crystal & space group & theory & calculated bandgap [eV] \\
\hline
Sr$_2$OI$_2$ & Ibam & HSE06 & 4.36 \\
β-K2SO4-type dibarium silicate & - & r2SCAN & 5.39 \\
chalcopyrite magnesium germanium diarsenide & - & r²SCAN+rVV10 & 1.26 \\
ZnAlPS & R3m & HSEsol & 2.85 \\
calcite-type scandium orthoborate & - & r²SCANh & 5.87 \\
ordered TiGa$_{1.5}$Al$_{0.5}$ & I$\bar{4}$m2 & r2SCAN & 0.00 \\
ordered Sc$_{0.25}$Ga$_{0.75}$N & Cm & HSE06 & 3.39 \\
Lu$_6$WO$_{12}$ & R$\bar{3}$ & DD-RSH-CAM with spin-orbit coupling & 5.49 \\